DFT results

crystal & symmetry & case & theory & remark & result \\
\hline
boron nitride & F-43m, No. 216 & (V_B + O_N) complex, charge -1, spin 1/2, about Cs symmetry, nucleus: B with 4 N at 1.52 to 1.59 Å, 1.52 Å from the atom with the most spin, mean of 2 alike & HSE06 & in a test radical the isotropic part was over 25% off the all-electron value & isotropic hyperfine parameter a for ¹¹B -17.8 MHz; b(¹¹B) (A∥ = a + 2b) 2.95 MHz \\
Ge–O bond cleavage in Ge(OH)F2-OSiH3 (a cluster model of SiGe oxide) by aqueous HF2⁻ & - & plus 3 explicit H2O, etchant conc. 1 M, proceeding associatively & PBE0-D3(BJ)/SMD//B3LYP-D4 & this method missed its lab check & maximum Gibbs energy rise from the reactants or any on- or off-path minimum to a later transition state at 25 °C 41.5 kJ/mol; log10 of the per-bond transition state theory rate in s⁻¹ at 25 °C in 1 M etchant 5.5 \\
β-Si3N4(0001) with 6.0 NH2 and 6.0 NH per nm² & - & reaction N-H* + FeCp2 → N-Fe(C5H5)* + CpH (first ligand exchange), 1.50 nm² cell & HSE06-D3(BJ)//r²SCAN+rVV10 & not checked against measurements; its electronic state is in doubt & reaction energy ΔE, separated reactants → adsorbed products (before desorption) 1.08 eV; desorption energy of the gaseous product -0.12 eV \\
cobalt interstitial in amorphous TiSi2O6 & - & charge: 0, configurational average over supercells & r²SCAN & a learned potential made the glass; charge or spin leaves the guest in some cells & Bader charge on the cobalt (Co) atom before migration 0.72 e; initial-state total magnetic moment for migration 1 μ_B; nearest-neighbour distance of Co in the initial state of migration 1.88 Å; E_strain of the glass (initial state of migration) 1.56 eV \\
OH-covered a-InGaZnO4 with 6.9 OH sites per nm² & - & reaction O-H* + O-TaCl4* → (O)2TaCl3* + HCl (later ligand exchange; following O-H* + TaCl5 → O-TaCl4* + HCl; the grafted Ta is bonded to one O and one OH of the surface), periodic cell with a 1.16 nm² cross section & RPBE//r²SCAN+rVV10 & not checked against measurements; one patch of a glass that a learned potential made & reaction energy to the separated products 0.16 eV; ΔE_r to the adsorbed state, before desorption 0.43 eV; desorption energy of the gas-phase product -0.27 eV \\
monoclinic gallium(III) oxide & - & Se_O, 3-coordinate O site, mean O–Ga bond length 1.91 Å, spin-only moments 1 μB (charge +1) and 0 μB (charge 0) & DD-r²SCAN & one charge is never the lowest (negative U); the host also self-traps holes; such barriers missed their lab check, and real ones can be far lower & Marcus barrier for valence-band hole capture by the 0 charge state 0.26 eV \\
the reaction AlCpI2* → AlCpI* + I* on Al/Co-terminated CoAl(110) & - & - & harmonic transition-state theory on rev-vdW-DF2 & this method missed its lab check on barriers; a bond is so stretched that an adsorbate may be little more than its pieces; an adsorbate's ring lies on the surface, and has nearly left its metal; close to its periodic image, so may depend on the cell's size & base-10 logarithm of the forward reaction rate constant in s⁻¹ at 300 °C 8.8; base-10 logarithm of the forward reaction rate constant in s⁻¹ at 400 °C 9.4 \\
amorphous oxide with a metal composition of In:Ga:Zn = 1:1:4 & - & Ga atom (bonded to 4 O; 2.94 Å from the defect) at an O vacancy (charge +2; the missing O was bonded to 1 In, 1 Ga and 2 Zn; nearest metals Zn at 2.1 Å, Zn at 2.3 Å, Ga at 2.3 Å, In at 2.6 Å and Ga at 2.9 Å) & LAK on r²SCAN geometries & such values missed their lab check; a learned potential made the glass & ⁷¹Ga quadrupolar coupling constant C_Q -12.3 MHz \\